Simulation summary

Formula & Symmetry & System & Method & Remark & Result & experimental value \\
\hline
NbN & - & (11-20) film, about 8 Å thick & r2SCAN+SOC & - & work function Φ 3.93 eV & - \\
Mo3Fe3N & Fd-3m & neutral Mo interstitial, 28-atom cell, from the pure elements & GGA-PBE & not the ground state & E$_{form}$ 5.17 eV & - \\
wurtzite aluminum nitride(10$\bar{1}$0) surface & No. 186 & 10.8 Å film & HSE06@PBE & - & electron affinity χ 2.68 eV & AlN (P63mc): electron affinity 1.9 eV \\
BeCo2O3 & Imm2 & neutral O vacancy (next to 1 Be), 30-atom cell & GGA-PBE & - & maximum host-atom displacement 0.335 Å & - \\
boron nitride & No. 42 & sheet, 3 layers & rev-vdW-DF2 & - & average nearest-neighbor distance 1.450 Å; thickness d from the bottommost to the topmost atom 6.656 Å; mean interlayer spacing ⟨d⟩ 3.328 Å & - \\
Hg2Zn2S3Se & P3m1 & neutral S vacancy (next to 1 Hg and 3 Zn), 32-atom cell, from the pure elements & MACE-MPA-0 (machine-learned potential) & - & E$_{form}$ 2.01 eV & - \\
CaSiTe$_3$ & No. 160 & sheet, 2 layers & LDA (VWN) & - & D(E) averaged from about 0.2 eV below to about 0.2 eV above E$_F$ 0.684 states/eV per atom & - \\
Y2Al5In & I4/mmm & - & r²SCAN & - & formation enthalpy -0.43 eV atom⁻¹ & - \\
AuAg$_3$ & No. 187 & substitutional Pt on the Au site (PtAu), 11.1% Pt & vdW-DF & - & D(E) averaged from about 0.4 eV below to about 0.4 eV above E$_F$ 0.297 states/eV per atom & - \\
zinc diselenite & No. 60 & - & HSEsol & - & calculated max. energy gap near E$_F$ 4.233 eV; calculated E$_{gap}$ (HOMO-LUMO) 4.233 eV & - \\
GeBiSbSe$_4$ & No. 160 & - & LDA & without LO-TO splitting & highest phonon wavenumber at q = 0 (without LO–TO splitting) 209 cm^-1 & - \\
GeBi$_2$Te$_4$ & No. 166 & sheet, 2 layers & LDA & - & electron affinity χ 4.36 eV & - \\
GdLaO$_3$(11$\bar{2}$0) surface & No. 156 & 7.6 Å film & GGA-PBEsol & - & ionization energy 4.07 eV & - \\
L10 NiFe & P4/mmm & (110) surface, 5.2 Å film & GGA-PBEsol & - & net spin moment 1.71 μB/atom & - \\
ThCu$_2$Si$_2$ & No. 139 & - & r²SCAN & - & atomic volume 16.5 Å3/atom & - \\
Zr$_2$Ni(101) surface & No. 140 & 10.0 Å film & GGA-PBE & - & calculated band gap 0.00 eV & bulk Zr2Ni (I4/mcm): band gap 0 eV (a metal, no gap) \\
TaNbO5 & P21/m & - & GGA-PBE & - & calculated max. energy gap near E$_F$ 2.282 eV; calculated E$_{gap}$ (HOMO-LUMO) 2.282 eV & - \\
HfNb2C3 & C2/m & (100) surface, 14.4 Å film & GGA-PBE & - & average nearest-neighbor distance 2.205 Å; slab thickness d between the centres of the outermost atoms 12.69 Å; shortest nearest-neighbor distance 2.110 Å & - \\
B$_4$N$_3$As & No. 156 & - & LDA & - & D(E) averaged from about 0.4 eV below to about 0.4 eV above E$_F$ 0.152 states/eV per atom & - \\
TiMo$_5$ & No. 10 & - & GGA-PBE & - & D(E) averaged from about 0.2 eV below to about 0.2 eV above E$_F$ 0.624 states/eV per atom & - \\
AgCuAl$_6$ & No. 123 & substitutional Pt on the Cu site (PtCu), 1 in 4 & SevenNet-0 (machine-learned potential) & - & substitution energy E$_{sub}$ -1.59 eV & - \\
InGaNAs & No. 160 & - & PET-MAD-S 1.6 (machine-learned potential) & - & compression modulus 89 GPa & - \\
Mn$_2$FeNi & No. 99 & - & PET-OMat-S (machine-learned potential) & - & lowest q = 0 optical phonon frequency ν$_{opt}$ (minus sign if imaginary) 145.5 cm^-1 & - \\
MgGaAlO$_4$ & No. 74 & neutral Al antisite on the Mg site (AlMg), 28-atom cell, from the pure elements & MACE-MPA-0 (machine-learned potential) & - & E$_{form}$ 0.63 eV & - \\
α-manganese sulfate & - & - & GGA-PBEsol & - & net spin moment 0.83 μB/atom & - \\
RuPb$_2$(100) surface & No. 136 & 10.1 Å film & GGA-PBEsol & - & average nearest-neighbor distance 2.662 Å; slab thickness d between the centres of the outermost atoms 7.840 Å; shortest nearest-neighbor distance 2.608 Å & - \\
Ti$_3$Co$_3$SiGe$_2$ & No. 174 & - & GGA-PBE & - & D(E) averaged from about 0.4 eV below to about 0.4 eV above E$_F$ 0.767 states/eV per atom; DOS spin polarization near E$_F$ 3.21 %; maximum local spin moment 0.173 μB & - \\
CsAg$_2$I$_3$ & No. 63 & - & GGA-PBEsol & - & unit-cell edge length a 11.33 Å; cell length b 13.97 Å; unit-cell parameter c 5.853 Å; volumetric mass density 5.231 g cm⁻³; average nearest-neighbor distance 2.978 Å; average nearest-neighbor distance around Cs (CN = 8) 3.902 Å & - \\
ilmenite CdSnO3 & R-3 & (0001) surface, 20.0 Å film & GGA-PBEsol & - & γ$_{surf}$ 0.58 J/m^2 & - \\
NiCo$_2$Ge$_2$(11$\bar{2}$0) surface & No. 156 & 5.7 Å film & LDA & - & average nearest-neighbor distance 2.317 Å; slab thickness d between the centres of the outermost atoms 4.118 Å; shortest nearest-neighbor distance 2.254 Å & - \\
CuBiOTe(100) surface & No. 129 & 8.1 Å film & GGA-PBE & - & ionization energy 3.85 eV & - \\
Ga3P2As & P3m1 & (11-20) surface, 7.8 Å film & LDA & - & ionization energy 5.34 eV & - \\